Formula	Space group	System	Method	Remark	Result
cubic Y2O3	Ia-3	Ge on Y's site next to Zr on Y's site, charge +1, spin 1/2, on the Y site with 6 O at a mean 2.28 Å and the Y site with 6 O at a mean 2.28 Å, about C1 symmetry, nucleus: O with 1 Ge at 1.84 Å and 3 Y at 2.33 to 2.44 Å, 1.84 Å from the atom with the most spin	HSE06	this charge is never the stable one	Np↑ − Np↓ in the atom's PAW sphere 0.065 electrons
hexagonal lanthana	-	Ge_La-Al_La associate, in its lowest form at each charge	HSE06	not checked against measurements	change in defect formation energy at -1.5% volumetric strain under hydrostatic deformation, charge state -1, Fermi level at the VBM -99 meV; change in defect formation energy at +1.5% volumetric strain under hydrostatic deformation, charge state -1, Fermi level at the VBM 63 meV; formation enthalpy change of the defect in charge state -1 with -2% equibiaxial strain in the (001) plane, Fermi energy at the valence-band edge -830 meV; formation enthalpy change of the defect in charge state -1 with +2% equibiaxial strain in the (001) plane, Fermi energy at the valence-band edge 435 meV; change in defect formation energy at -1% strain under uniaxial stress along [100] for charge state -1, most favorable orientation, Fermi level at the VBM -102 meV; change in defect formation energy at +1% strain under uniaxial stress along [100] for charge state -1, most favorable orientation, Fermi level at the VBM 6 meV